Simulation summary

| formula | system | theory | Ru-Cl distance at the transition state (a bond that the reaction forms) [Å] | Ru-Cl distance at the transition state (a bond that the reaction breaks) [Å] | lower bound on the transition state's imaginary frequency [cm-1] |
|---|---|---|---|---|---|
| Ru(0001) with a terrace Cl coverage of 6.0 nm⁻² | etch step *RuCl2 + *Cl → RuCl3(g) (the Ru is an adatom, and takes Cl from the terrace), cell area 1.01 nm² | r²SCAN+rVV10 | 2.76 | 2.66 | 47 |